Simulation summary

* monoclinic NiPd₃Ti₄ (space group No. 8): DFT-r2SCAN (remark: doubtful: it includes the strain energy of another functional's geometry) mixing enthalpy with respect to P21/m NiTi and P21/m PdTi 31.17 meV per atom